Calculated properties

Crystal & Space group & Case & Theory & DOS near EF (about ±0.2 eV) [states/eV per atom] \\
\hline
MoW2Ta3(110) & P4/mmm & 4.5 Å film & vdW-DF-cx & 1.311 \\